rutile SnO<sub>2</sub>, ruthenium-on-tin substitution, charge +1, spin 3/2, about D2h symmetry, nucleus: Sn with 6 O at 2.04 to 2.12 Å, 3.2 Å from the atom with the most spin, mean of 2 alike | HSE06 (remark: the isotropic part lacks core polarization) | isotropic ¹¹⁹Sn hyperfine coupling a: -131 MHz | axial ¹¹⁹Sn hyperfine coupling b (A∥ = a + 2b): -6.03 MHz